With PBEsol ΔSCF on r2SCAN+rVV10 geometries, we obtain for an N atom (bonded to 2 C and Ta, and to Ga of the surface) of intact adsorbed Ta(NMe2)5 on a-InGaZnO4 (6.9 OH/nm²) (surface coverage 0.86 nm⁻²) (remark: not checked against measurements; one small patch, and a learned potential made the glass; the surface is metastable, as it has a lower form; at best metastable, as a reacted form is lower) a core-level N 1s binding-energy shift (relative to N bonded to 2 C and Ta in gaseous Ta(NMe2)5, 1.45, 1.45 and 2.04 Å from its heavy neighbours) of 0.08 eV.

With r2SCAN ΔSCF on r2SCAN+rVV10 geometries, we obtain for an N atom (in C9H24HfN3; bonded to 2 C and Hf; one of 2 alike) of the adsorbed product of the step O-H* + Hf(NEtMe)4 → O-Hf(NEtMe)3* + HNEtMe on hydroxylated (001) surface of monoclinic HfO2 with 7.6 bridging OH groups per nm² (surface coverage 0.95 nm⁻²) (remark: not checked against measurements; the product may have lower forms) a core-level N 1s binding-energy shift (relative to N bonded to 2 C and Hf in gaseous Hf(NEtMe)4) of -0.45 eV, an initial-state part of the N 1s shift (relative to N bonded to 2 C and Hf in gaseous Hf(NEtMe)4) of 0.37 eV and a final-state (screening) part of the N 1s shift (relative to N bonded to 2 C and Hf in gaseous Hf(NEtMe)4) of -0.82 eV.

With HSE06 ΔSCF on r2SCAN+rVV10 geometries, we obtain for an N atom (in C6H18N3O3Sn; bonded to 2 C and Sn; accepting an H bond from O; one of 3 alike) of the adsorbed product of the step O-Sn(NMe2)3* + O3 → O-Sn(NMe2)2(NMeCH2-OOOH)* (earlier: Sn(NMe2)4 binds at O-H and loses NMe2 as HNMe2) on SiO2(101) (α-cristobalite, single SiOH: 4.9 nm⁻²) (surface coverage 0.61 nm⁻²) (remark: not checked against measurements; the product may have lower forms) a core-level N 1s binding-energy shift (relative to N bonded to 2 C and Sn in gaseous Sn(NMe2)4) of 1.18 eV.

Calculations on the F interstitial paired with the H interstitial in GaN (gallium nitride) (charge 0, atom: N with 1 H at 1.01 Å, 3 Ga at 1.89 to 1.97 Å and 1 F at 2.31 Å, 1.0 Å from the defect) with PBEsol ΔSCF on r2SCAN geometries (remark: such values missed their lab check) yield a core-level N 1s binding-energy shift (relative to the perfect crystal) of 0.40 eV.

Calculations on an N atom (in C6H18HfN3; bonded to 2 C and Hf; one of 3 alike) of the adsorbed product of the step Si-H* + Hf(NMe2)4 → Si-Hf(NMe2)3* + HNMe2 on H-terminated Si0.5Ge0.5(100)-(2×1) (one H per dimer atom) (surface coverage 0.82 nm⁻²) with HSE06 ΔSCF on r2SCAN+rVV10 geometries (remark: not checked against measurements; one random arrangement of the alloy; the product may have lower forms) yield a core-level N 1s binding-energy shift (relative to N bonded to 2 C and Hf in gaseous Hf(NMe2)4) of -0.14 eV.

With HSE06 ΔSCF on r2SCAN+rVV10 geometries, we obtain for an N atom (bonded to 2 C and Ta; one of 3 alike) of intact adsorbed Ta(NMe2)5 on adsorbate-free Si(100) with buckled Si-Si dimers in a p(2×2) arrangement (surface coverage 0.85 nm⁻²) (remark: not checked against measurements; partly dissociated, with a bond stretched by over 18%; at best metastable, as a reacted form is lower; less sure, as electrons probably drifted into a level that the hole pulls down) a core-level N 1s binding-energy shift (relative to N bonded to 2 C and Ta in gaseous Ta(NMe2)5, 1.45, 1.45 and 2.04 Å from its heavy neighbours) of 2.10 eV.

Calculations on an N atom (bonded to 2 C and Zr) of intact adsorbed Zr(NEtMe)4 on bare α-Al2O3 (0001) substrate (surface coverage 0.73 nm⁻²) with PBEsol ΔSCF on r2SCAN+rVV10 geometries (remark: not checked against measurements) yield a core-level N 1s binding-energy shift (relative to N bonded to 2 C and Zr in gaseous Zr(NEtMe)4) of 0.09 eV.

With RPBE ΔSCF on r2SCAN+rVV10 geometries, we obtain for an N atom (in C6H18N3Sn; bonded to 2 C and Sn, and to Ru of the surface) of reacted Sn(NMe2)4 (split into C6H18N3Sn (on Ru) and C2H7N (with H from the slab, with no bond to the surface)) on Ru(0001) slab with H adatoms in threefold fcc sites at full monolayer coverage (surface coverage 0.99 nm⁻²) (remark: not checked against measurements; other products may be lower) a core-level N 1s binding-energy shift (relative to N bonded to 2 C and Sn in gaseous Sn(NMe2)4, after adding the adsorbate-free surface's work function) of -0.89 eV.

With r2SCAN ΔSCF, we obtain for the Pt interstitial in β-Si3N4 (charge -2, atom: N with 3 Si at 1.71 to 1.77 Å, 3.0 Å from the defect) (remark: such values missed their lab check) a core-level N 1s binding-energy shift (relative to the same site in the perfect crystal) of -1.31 eV, a core-level N 1s binding-energy shift (relative to the mean over N's sites in the perfect crystal) of -1.20 eV, an initial-state part of the N 1s shift (relative to the same site in the perfect crystal) of -1.06 eV and a final-state (screening) part of the N 1s shift (relative to the same site in the perfect crystal) of -0.25 eV.

Calculations on a Cu substitutional on B in BN in F-43m (charge -2, atom: N with 3 B at 1.48 Å and 1 Cu at 1.83 Å, 1.8 Å from the defect) with r2SCAN ΔSCF (remark: such values missed their lab check) yield a core-level N 1s binding-energy shift (relative to the perfect crystal) of -2.77 eV, an initial-state part of the N 1s shift (relative to the perfect crystal) of -2.87 eV and a final-state (screening) part of the N 1s shift (relative to the perfect crystal) of 0.10 eV.

With r2SCAN ΔSCF on r2SCAN+rVV10 geometries, we obtain for an N atom (bonded to H and 2 C) of intact adsorbed imidazole on bare Cu(111) (coverage 1.14 per nm²) (remark: not checked against measurements; the hole is probably overscreened in this small cell; a charge-transfer final state, so the main line may lie higher) a core-level N 1s binding-energy shift (relative to N bonded to H and 2 C in gaseous imidazole, after adding the adsorbate-free surface's work function) of -0.12 eV and a final-state (screening) part of the N 1s shift (relative to N bonded to H and 2 C in gaseous imidazole, after adding the adsorbate-free surface's work function) of -2.23 eV.

With PBEsol ΔSCF on r2SCAN geometries, we obtain for a Zn substitutional on Al paired with the N vacancy in AlN (aluminum nitride) (charge 0, atom: N with 3 Al at 1.85 to 1.86 Å and 1 Zn at 2.02 Å, 2.0 Å from the defect) (remark: such values missed their lab check) a core-level N 1s binding-energy shift (relative to the perfect crystal) of -0.47 eV.

With RPBE ΔSCF on r2SCAN+rVV10 geometries, we obtain for an N atom (bonded to O, and to 3 Rh of the surface) of intact adsorbed NO on pristine rhodium (111) substrate (surface coverage 1.01 nm⁻²) (remark: not checked against measurements) a core-level N 1s binding-energy shift (relative to N bonded to 3 H in gaseous NH3, after adding the adsorbate-free surface's work function) of -0.24 eV.

Calculations on an N atom (bonded to 3 Si at 1.71 to 1.74 Å; 1.7 Å from the defect's centre; 0.4 Å into the amorphous Si3N4 from the interface) at a Si dangling bond (backed by three N) (charge +1; 2.0 Å into the amorphous Si3N4 from the interface) in a stack of model 2 of the SiO2/Si3N4 interface with r2SCAN ΔSCF on HSE06 geometries (remark: atoms' shifts narrowly missed their lab check; one small model of the interface) yield a core-level N 1s binding-energy shift (relative to the same atom without the defect) of 1.20 eV.

With RPBE ΔSCF on r2SCAN+rVV10 geometries, we obtain for an N atom (bonded to 2 H and C, and to Mo of the surface) of intact adsorbed aniline on pristine molybdenum (110) substrate (surface coverage 0.89 nm⁻²) (remark: not checked against measurements) a core-level N 1s binding-energy shift (relative to N bonded to 2 H and C in gaseous aniline, after adding the adsorbate-free surface's work function) of -0.27 eV.

Calculations on an N atom (bonded to 3 Si at 1.81 to 1.83 Å; 4.4 Å from the defect's centre; 2.0 Å into the amorphous Si3N4 from the interface at the N face (000-1) of GaN) at an N vacancy (charge +1; 5.5 Å into the amorphous Si3N4 from the interface at the Ga face (0001) of GaN) in a stack of Si3N4 on the polar faces of GaN with r2SCAN ΔSCF on HSE06 geometries (remark: atoms' shifts narrowly missed their lab check; one small model of the interface; includes this model's interface dipole) yield a core-level N 1s binding-energy shift (relative to the mean line inside the GaN without the defect) of 1.05 eV.

With PBEsol ΔSCF on HSE06 geometries, we obtain for an N atom (bonded to 4 Ga at 1.89 to 2.05 Å; 4.7 Å from the defect's centre; 1.2 Å into the GaN from the interface at the N face (000-1) of GaN) at an N vacancy (charge +3; 5.9 Å into the GaN from the interface at the N face (000-1) of GaN) in a stack of slab of GaN with SiO2-covered polar faces (remark: atoms' shifts narrowly missed their lab check; one small model of the interface; not converged with the cell's size) a core-level N 1s binding-energy shift (relative to the same atom without the defect) of 0.49 eV and an initial-state part of the N 1s shift (relative to the same atom without the defect) of 0.51 eV.

With PBEsol ΔSCF on HSE06 geometries, we obtain for an N atom (bonded to 3 Ga at 1.95 to 1.97 Å and 1 Hf at 2.29 Å; 0.9 Å into the GaN from the interface at the N face (000-1) of GaN) in a stack of HfO2 on GaN(0001) (remark: atoms' shifts narrowly missed their lab check; one small model of the interface) a core-level N 1s binding-energy shift (relative to the mean line inside the GaN) of -0.34 eV, an initial-state part of the N 1s shift (relative to the mean line inside the GaN) of -0.25 eV and a final-state (screening) part of the N 1s shift (relative to the mean line inside the GaN) of -0.09 eV.

Calculations on a N substitutional on S paired with an O substitutional on S in 2H-MoS2 (2H polytype, at the measured lattice, charge -1, atom: N with 3 Mo at 2.02 Å and 1 O at 2.39 Å, part of the defect) with HSE06 ΔSCF on r2SCAN geometries (remark: such values missed their lab check) yield a core-level N 1s binding-energy shift (relative to N on S's site at charge -1) of -0.05 eV.

With r2SCAN ΔSCF, we obtain for an N atom (bonded to 1 H at 1.04 Å and 3 Ti at 2.15 to 2.29 Å; bonded to the added H; 2.1 Å into the electrode from the electrode's outer plane) at interstitial H (2.7 Å into the electrode from the electrode's outer plane) in a stack of MIM structure with a monoclinic HfO2(010) dielectric, TiN(001) electrodes and 3.7 × 10¹⁴ cm⁻² of excess O (remark: atoms' shifts narrowly missed their lab check; one small model of the interface) a core-level N 1s binding-energy shift (relative to the same atom without the defect) of 0.71 eV.

Calculations on an N atom (in C9H24HfN3; bonded to 2 C and Hf, and to Zr of the surface; one of 2 alike) of the adsorbed product of the step O-H* + Hf(NEtMe)4 → O-Hf(NEtMe)3* + HNEtMe on hydroxylated (-111) surface of monoclinic ZrO2 with 4.5 bridging OH groups per nm² (surface coverage 0.75 nm⁻²) with HSE06 ΔSCF on r2SCAN+rVV10 geometries (remark: not checked against measurements; the product may have lower forms) yield a core-level N 1s binding-energy shift (relative to N bonded to 2 C and Hf in gaseous Hf(NEtMe)4) of -0.21 eV.

Calculations on an N atom (bonded to 3 Ti at 2.10 to 2.15 Å and 2 Zr at 2.15 to 2.19 Å; 3.6 Å from the defect's centre; 1.3 Å outside the electrode's outer plane that the polarization points towards) at Al on Ti's site (in the electrode's outer plane that the polarization points towards) in a stack of orthorhombic Hf0.5Zr0.5O2 between TiN(111) electrodes with r2SCAN ΔSCF (remark: atoms' shifts narrowly missed their lab check; one small model of the interface; includes a wider rearrangement of the stack; atoms move off their sites; the stack's own moments are left out) yield a core-level N 1s binding-energy shift (relative to the same atom without the defect) of -0.35 eV.

Calculations on an N atom (bonded to 3 C, and to Ru of the surface) of intact adsorbed NMe3 on clean RuAl(110) slab (surface coverage 1.00 nm⁻²) with r2SCAN ΔSCF on r2SCAN+rVV10 geometries (remark: not checked against measurements) yield a core-level N 1s binding-energy shift (relative to N bonded to 3 C in gaseous NMe3, after adding the adsorbate-free surface's work function) of 0.13 eV, an initial-state part of the N 1s shift (relative to N bonded to 3 C in gaseous NMe3, after adding the adsorbate-free surface's work function) of 2.69 eV and a final-state (screening) part of the N 1s shift (relative to N bonded to 3 C in gaseous NMe3, after adding the adsorbate-free surface's work function) of -2.56 eV.

With r2SCAN ΔSCF, we obtain for a N substitutional on O paired with a Sn substitutional on Ga in monoclinic Ga2O3 (charge 0, on the O site with 4 Ga at 1.87 to 2.07 Å and the Ga site with 6 O at 1.94 to 2.07 Å, atom: N with 3 Ga at 1.87 to 2.00 Å and 1 Sn at 2.06 Å, part of the defect) (remark: such values missed their lab check) a core-level N 1s binding-energy shift (relative to N on O's site at charge -1) of 0.75 eV, an initial-state part of the N 1s shift (relative to N on O's site at charge -1) of 0.79 eV and a final-state (screening) part of the N 1s shift (relative to N on O's site at charge -1) of -0.04 eV.